Computed values

Diffusion of silicon-site phosphorus via silicon vacancies in CoSi2 (cobalt disilicide) (Fm-3m) (fluorite-type) was studied in r2SCAN, where its 3D migration barrier equals 2.28 eV and its maximum E_saddle among steps that move the dopant equals 2.28 eV. Within r2SCAN, an YPd2O4(211) slab (I4_1/a) (top layer Pd, then 2 O) is found to have a WF of 4.70 eV. Within r2SCAN, a SrNi2P4(001) slab (Fddd) (top layer a half-occupied layer of Sr, then 2 P) is found to have a WF of 3.16 eV. Within r²SCAN with HSE06 band edges, N on O's site in Mg2(SeO3)F2 (Pnma) (site 4c at 0.16 0.25 0.1, in the growth that favours it most) is found to have a formation energy with the Fermi level at midgap of 3.44 eV.